Computed values

Zr2In3 [P4/m]
functional: r²SCAN
CIELAB lightness: 76
a* (CIELAB colour): 0.00
CIELAB b*: -1
C*_ab: 1